Simulation summary

When a free-standing (110) film of 8 cation layers cut from monoclinic (P21/c) HfO2 (with 3 NH3 taken up on each face per 38 Å² cell) is calculated with LDA on r2SCAN+rVV10 geometries (remark: not checked against measurements; some molecules are loosely bound and turn easily; sensitive to the arrangement of H), the magnitude of the vacuum-level step across the film is 0.01 eV. We ran r2SCAN+rVV10 on an isolated slab with 6 metal-atom layers built from bulk antipolar Pbca ZrO2 in the (100) orientation (indexed in a 10.1 × 5.3 × 5.1 Å basis, double-sided H2O adsorption, 2 per side per 27 Å² cell) (remark: not checked against measurements; sensitive to the arrangement of H) and found that its magnitude of the vacuum-level step across the film is 0.00 eV and its IE shift vs. bare film (from bulk Ev, avg. of both faces) is -0.45 eV.